{"compound": "MoSSe", "system": "isolated sheet, two layers, parallel, S over a hollow", "method": "vdW-DF-C09", "binding energy of the two layers [J/m²]": 0.496}
{"compound": "PbHgTe2", "system": "sheet, two layers, parallel, Te over Te", "method": "r²SCAN+D3(BJ)", "binding energy of the two layers [J/m²]": 0.149}
{"compound": "InGaTe2", "system": "sheet, two layers, parallel, Te over Te", "method": "SevenNet-l3i5+D3(BJ) (machine-learned potential)", "binding energy of the two layers [J/m²]": 0.170}
{"compound": "MoSe2", "system": "isolated sheet, two layers, turned 180°, Se over a hollow", "method": "rev-vdW-DF2", "remark": "doubtful", "binding energy of the two layers [J/m²]": 0.326}
{"compound": "BiSbSe2Te", "system": "sheet, two layers, parallel, Se over Se", "method": "PET-MAD-S 1.6+D3(BJ) (machine-learned potential)", "binding energy of the two layers [J/m²]": 0.175}
{"compound": "CdF2", "system": "isolated sheet, two layers, turned 180°, F over F", "method": "PET-MAD-S 1.6+D3(BJ) (machine-learned potential)", "binding energy of the two layers [J/m²]": 0.111}
{"compound": "WSTe", "system": "isolated sheet, two layers, turned 180°, S over W", "method": "LDA", "binding energy of the two layers [J/m²]": 0.354}
{"compound": "PtO2", "system": "isolated sheet, two layers, turned 180°, O over O", "method": "SevenNet-0+D3(BJ) (machine-learned potential)", "binding energy of the two layers [J/m²]": 0.214}